{"compound": "near-interface Ge dangling bond with three Ge back-bonds at GeO₂/Ge(001)", "system": "0.9 Å into the Ge from interface 1, total charge 0, reaction: Ge-Cl + H2O → Ge-OH + HCl", "method": "hybrid DFT (HSE06)", "remark": "one path at one site in one model; the products have a lower arrangement; not checked against measurements", "reverse barrier [eV]": 0.23, "energy of reaction (final minus initial state) [eV]": 0.71}
{"compound": "molecular N₂ interstitial defect in a-InGaZnO₄ cooled at a rate of 3 K ps⁻¹", "method": "HISS", "remark": "a learned potential made the glass; not checked against measurements; a lower hop is often missed; one hop doesn't show how mobile it is", "site-to-site standard deviation of the lowest activation energy for a single N₂ hop (sites beside voids, charge 0) [eV]": 0.75}
{"compound": "SiH₃N(CH₃)₂* → SiH₂N(CH₃)₂* + H* step on PtSi(011) with Si termination, axes b < a < c, and 17.7 Pt per nm² preadsorbed", "system": "periodic surface cell of 1.58 square nanometres", "method": "optB88-vdW//rev-vdW-DF2", "remark": "the same calculation in rev-vdW-DF2 missed its lab check on clean surfaces' barriers; the saddle has no imaginary mode on a rigid slab", "saddle-point energy with respect to the gaseous reactant [eV]": -1.31}
{"compound": "H₂O adsorbed on Rh(211) precovered with 1.7 hfac per nm²", "system": "1.78 nm² cell, hfac: hexafluoroacetylacetonate", "method": "rev-vdW-DF2", "remark": "this method missed its lab check on clean surfaces; the layer rearranges into a lower form than its reference; the search may have missed a lower arrangement of the layer; the clean surface's cell may differ in width", "ΔE_ads relative to the clean surface (positive = weaker adsorption) [eV]": -0.41}